First-principles data

Crystal & Space group & Case & Functional & Remark & Surface energy [J/m²] \\
\hline
α-CsReO4 & I41/amd & (001) surface, 14.7 Å film & TPSS & doubtful: it includes the strain energy of another functional's geometry & 0.07 \\
ZnAg2CaF8 & C2/m, monoclinic & (010) surface, 10.3 Å thick layer & HSE03 & doubtful: it includes the strain energy of another functional's geometry & 0.20 \\
HgNa2F4 & C2/m, monoclinic & (010) surface, 5.1 Å thick layer & PET-MAD-S 1.6 (machine-learned potential) & - & 0.51 \\
Ru3Co2Cu & Amm2 & (010) surface, 7.9 Å film & DFT (PBEsol) & - & 3.00 \\
Al6Cu3Rh & P3m1, trigonal & (11-20) surface, 8.3 Å thick layer & DFT (PBEsol) & - & 1.45 \\
InIrO4 & I4_1md, tetragonal & (110) surface, 9.3 Å thick layer & MACE-MPA-0 (machine-learned potential) & - & 0.90 \\
Al2Ga2BAs5 & R3m, rhombohedral & (11-20) surface, 7.8 Å thick layer & HSE06 hybrid DFT & - & 0.60 \\
CaNiPN & P4/nmm & (100) surface, 7.2 Å film & HSE06 hybrid DFT & doubtful: it includes the strain energy of another functional's geometry & 1.27 \\
TiWSiGe3 & C2, monoclinic & (100) surface, 4.2 Å thick layer & r2SCAN+SOC & doubtful: it includes the strain energy of another functional's geometry & 1.10 \\
Ni4NbP2 & P4_2/mnm, tetragonal & (001) surface, 5.3 Å thick layer & r2SCAN meta-GGA & - & 2.17 \\
ordered Ba0.5Sr0.25Ca0.25 & F-43m, cubic & (110) surface, 13.3 Å thick layer & PET-MAD-S 1.6 (machine-learned potential) & - & 0.37 \\
Al3FeTi2 & P6_3/mmc, hexagonal & (10-10) surface, 4.4 Å thick layer & r2SCAN meta-GGA & doubtful: it includes the strain energy of another functional's geometry & 1.72 \\
FeLiN & Pmn2_1, orthorhombic & (100) surface, 4.3 Å thick layer & N12 & doubtful: it includes the strain energy of another functional's geometry & 1.79 \\
RbKMgH4 & I4mm & (100) surface, 4.1 Å film & PET-MAD-S 1.6 (machine-learned potential) & - & 0.36 \\
La3Cu & P4/mmm & (110) surface, 7.7 Å film & DFT-LDA & doubtful: it includes the strain energy of another functional's geometry & 0.89 \\
FeNb2Ta3 & Cmmm, orthorhombic & (010) surface, 13.5 Å thick layer & HSE06 hybrid DFT & doubtful: it includes the strain energy of another functional's geometry & 2.49 \\
Ni3Mn & R-3m, rhombohedral & (0001) surface, 4.0 Å thick layer & MEAM (force field) & - & 1.54 \\
Mg4PdAl & I422 & (100) surface, 10.1 Å film & DFT (PBEsol) & - & 0.98 \\
BiZrHf & Pnma, orthorhombic & (100) surface, 11.2 Å thick layer & BLYP & doubtful: it includes the strain energy of another functional's geometry & 1.27 \\
Ag2RhF8 & C2/m, monoclinic & (100) surface, 4.8 Å thick layer & SevenNet-0 (machine-learned potential) & - & 0.17 \\
AuZr4Ge & P4/mcc, tetragonal & (101) surface, 4.2 Å thick layer & DFT (PBEsol) & - & 1.78 \\
Sn3Au2 & R-3c, rhombohedral & (10-11) surface, 11.7 Å thick layer & r2SCAN+D3(BJ) & doubtful: it includes the strain energy of another functional's geometry & 0.66 \\
Cs2AgIrCl6 & Fm-3m & (110) surface, 10.7 Å film & PET-OMat-S (machine-learned potential) & - & 0.18 \\
SnAgBa & P4/nmm, tetragonal & (100) surface, 12.2 Å thick layer & HSE06 hybrid DFT & doubtful: it includes the strain energy of another functional's geometry & 0.55 \\